Simulation summary

Calculations on orthorhombic Cu2InAl3 (Fmm2) with DFT (LDA) yield a density of states within about 0.2 eV of the Fermi level of 0.351 states/eV per atom.